The In$_{Si}$–F$_{i}$ pair in silicon was studied in DFT-HSE06 (remark: shallow levels aren't counted), where its energetically favoured charge state throughout the gap equals 0 e.